Calculated properties

[DFT (LDA)] CsNa₂Bi (Fm3̄m): lowest optical phonon at the zone centre (negative if imaginary) = 56.58 cm⁻¹